formula, space group, method, bulk elastic modulus [GPa]
NRh2Zr4, Fd-3m, r²SCAN, 176